Simulation summary

We ran r2SCAN and r2SCAN+rVV10 on BaAg₂SiSe₂S₂ (C2, No. 5) and found that its largest component of the Pockels tensor is 5.29 pm/V, its maximum electro-optic figure of merit n³r is 78.8 pm/V and its maximum electro-optic figure of merit n³r/ε (ε along the field) is 6.04 pm/V.